Formula  Case  Theory  Remark  Result
amorphous In-Ga-Zn oxide (In:Ga:Zn = 3:1:1)  O atom (bonded to 4 In; 3.55 Å from the defect) at interstitial H (charge +1; as a hydroxyl; nearest metals Zn at 2.4 Å, In at 2.6 Å, In at 2.7 Å, In at 2.8 Å and In at 3.4 Å)  r2SCAN  such values missed their lab check; a learned potential made the glass  ¹⁷O NMR quadrupolar coupling parameter C_Q -1.73 MHz; η_Q 0.36
amorphous In-Ga-Zn oxide (In:Ga:Zn = 2:3:1)  O atom (bonded to 1 In and 2 Ga; 3.39 Å from the defect) at an O vacancy (charge 0; the missing O was bonded to 2 In, 1 Ga and 1 Zn; nearest metals In at 1.9 Å, Ga at 2.2 Å, Zn at 2.4 Å, In at 2.8 Å and Ga at 3.5 Å)  LAK on r2SCAN geometries  such values missed their lab check; a learned potential made the glass  ¹⁷O NMR quadrupolar coupling parameter C_Q 5.62 MHz